First-principles data

Ti diffusion along the Σ3 (110) twist grain boundary in bcc Mo by RPBE (remark: the same calculation in r2SCAN missed its lab check) → migration energy of the Ti–vacancy pair on Mo sites along [11̄2] 1.17 eV, migration energy of the Ti–vacancy pair on Mo sites along [11̄1̄] 0.93 eV
α-cristobalite SiO2(101) with 4.9 single silanols per nm², O atom (in C10H24N3O3W; bonded to O and C) of the adsorbed product of the step O-W(NtBu)2(NMe2)* + O3 → O-W(NtBu)2(NMeCH2-OOOH)* (earlier: W(NtBu)2(NMe2)2 binds at O-H and loses NMe2 as HNMe2), coverage 0.61 per nm² by PBEsol ΔSCF on r²SCAN+rVV10 geometries (remark: not checked against measurements; the product may have lower forms; less sure, as electrons probably drifted into a level that the hole pulls down) → ΔBE(O 1s) vs. O bonded to O in O₃(g) -2.38 eV